Computed values

We ran DFT-r2SCAN on interstitial Hf in monoclinic HfO2 (net spin 1 μB at charge +1 and 0 μB at charge 0, in a metastable form at charge +1) (remark: such barriers missed their lab check, and real ones can be far lower) and found that its classical electron-capture energy barrier from the crossing of the configuration-coordinate curves, initial charge +1 is 0.01 eV and its nonradiative electron capture barrier in the Marcus approximation, charge state +1 before capture is 0.00 eV.